Computed values

At the HSE06 on r2SCAN geometries level, phosphorus on the arsenic sublattice at the As-core 90° Shockley partial dislocation in GaAs [F4̄3m, no. 216] (Burgers vector 1/6⟨112⟩, line along ⟨110⟩, glide plane (111), core structure: glide set, with the double-period reconstruction, one defect per 16.0 Å of line) (remark: the same calculation in r2SCAN missed its lab check in Si) shows a binding energy to the dislocation (positive = attractive) at a Fermi level 0.25 eV above the VBM of 0.15 eV and a binding energy to the dislocation (positive = attractive) at a Fermi level 1.11 eV above the VBM of 0.60 eV. According to r²SCAN, a nitrogen–nitrogen defect pair (Nᵢ–N_C) in 4H-SiC (4H polytype, charge +1, Cs symmetry, local vibrational mode: the highest of 5, mainly a stretch of C-N) has a kinetic energy distribution (KED) fraction for one carbon atom 1.39 Å from the defect's nitrogen of 0.54, a kinetic energy distribution (KED) fraction of the mode for the defect N nearest C of 0.45 and an angle of the vibration direction to the c-axis for the defect's nitrogen atom nearest to carbon of 53 deg. According to collision-limit rate theory on r2SCAN-D4//ωB97X-D3(BJ), the gas-phase formation of Sn(CH₃)Cl and In(CH₃)₂Cl from SnCl₂ and In(CH₃)₃ via ligand exchange (remark: not checked against measurements; no saddle was found, and the real rate may be far lower) has an upper limit to log₁₀ k at 100 °C (high-pressure limit, k in cm³ molecule⁻¹ s⁻¹) of -9.7, an upper limit to log₁₀ k at 200 °C (high-pressure limit, k in cm³ molecule⁻¹ s⁻¹) of -9.7, an upper limit to log₁₀ k at 300 °C (high-pressure limit, k in cm³ molecule⁻¹ s⁻¹) of -9.7 and an upper limit to log₁₀ k at 400 °C (high-pressure limit, k in cm³ molecule⁻¹ s⁻¹) of -9.6. At the r2SCAN+rVV10 level, the reaction Ge-S + H2 → Ge-H + H-S of one molecule with one Ge-S bond in amorphous GeS₂ network (transition-state structure at one low-product-energy Ge–S bond of 2.14 Å, attacked Ge with 3 S neighbours, leaving S with 2 Ge neighbours, bond angle 104° to it at the leaving S) (remark: a learned potential made the glass; the attacked bond doesn't fully break) shows a Bader charge on the attacked Ge atom of 1.38 e, a Bader charge of the leaving sulfur of -0.64 e, a QTAIM charge of the molecule's attacking H atom of -0.24 e and a Bader charge on the transferred H atom of 0.23 e. According to HSE06, an yttrium–fluorine defect pair (YZr–FO) in HfZrO₄ [Pc, no. 7] (polar orthorhombic phase, Hf and Zr in alternate (001) planes, charge -1, spin 1/2, on the O site with 1 Hf and 2 Zr at a mean 2.11 Å, about C1 symmetry, nucleus: Hf with 7 O at 2.05 to 2.25 Å, 3.24 Å from the atom with the most spin) (remark: hardly checked against measurements for such a metal; this charge is never the stable one; the isotropic part lacks core polarization) has a ¹⁷⁷Hf Fermi contact hyperfine interaction of -7.98 MHz and an axial part (A∥ − A_iso)/2 of the ¹⁷⁷Hf hyperfine tensor of 2.42 MHz. At the PBEsol level, the band of the antisymmetric Ru-O stretch of O bonded to three Ru and Si (one mode per cell) at the reacting site after the step SiMe3(NMe2) → SiMe3* + NMe2* on Ru(0001) + 1/4 ML O (hcp hollows, 2×2) (simulation cell of 1.0 nm²) (remark: not checked against measurements; the product may have lower forms) shows an integrated IR absorption intensity per cell, polarised along the surface normal of 0.0 km/mol. At the one-shot HSE06 on r2SCAN+rVV10 orbitals and geometries level, a vacuum-separated HfO₂ (001) slab containing 6 cation layers and constructed from the monoclinic structure (space group P21/c) (2×1 cell, bare, 2 Dy_Hf + 1 V_O per 53 Å² cell, dopants in the second cation layer) (remark: not checked against measurements; includes a lasting rearrangement of the host) shows a doping energy per Dy atom, bixbyite Dy₂O₃ source and m-HfO₂ sink of 0.463 eV per Dy. At the r2SCAN with HSE06 band edges level, Ta on Al's site in GaAl3P4 [P-43m] (an ordered alloy) (remark: spin-orbit coupling matters here, and is left out; less sure for a partly filled d or f shell) shows a (1+/2+) CTL above the VBM of 0.66 eV, a (1+/2+) CTL below the CBM of 1.65 eV, a (0/1+) CTL above the VBM of 1.31 eV and a (0/1+) CTL below the CBM of 1.00 eV.